Simulation summary

monoclinic HfO2 in P21/c, F on O's site next to Zr on Hf's site, in its lowest form at each charge
functional: DFT-HSE06
remark: not checked against measurements
lowest principal elastic dipole moment at charge -1 and E$_F$ = E$_v$ (positive sign: defect expands the lattice): 0.5 eV
second-largest principal value of the elastic dipole tensor P$_{ij}$ at q = -1 with the Fermi level at the valence band edge (positive sign for expansion): 4.0 eV
largest principal value of the elastic dipole tensor in charge state -1 with the Fermi level at the VBM (positive for lattice expansion): 11.1 eV